Simulation summary

Calculations on La3InSe6 (Cmc2_1, No. 36) with HSE06 yield an optical dielectric constant of 6.37, an index of refraction of 2.52, an optical birefringence of 0.087, a below-bandgap Fresnel reflectance of 0.187 and an electronic polarizability of 46.0 Å³ per formula unit.